Calculated properties

ZrSiC2 (R3m), +2.25% axial strain along [0001] at fixed cross-section by DFT (PBEsol) => E(ε) − E(0) 7.267 meV per atom, uniaxial stress (tension positive) 7.724 GPa